When a Si atom (bonded to 3 O at 1.61 to 1.71 Å and 1 Si at 2.46 Å; 1.5 Å from the defect's centre; 3.0 Å into the amorphous SiO2 from the electrode's outer plane) at an O vacancy (3.9 Å into the amorphous SiO2 from the electrode's outer plane) in a stack of amorphous SiO2 between TiN(001) electrodes with 1.7 more O per nm² is calculated with PBEsol ΔSCF on r2SCAN geometries (remark: atoms' shifts narrowly missed their lab check; one small model of the interface; the oxide's binding energies are probably too high), the Si 2p BE (vs. EF, calibrated to one measured line) is 102.29 eV.